Calculated properties

B3LYP run on Sn12Ge11SeO48 (P2/m) finished: magnetization M = 0.0 μB/atom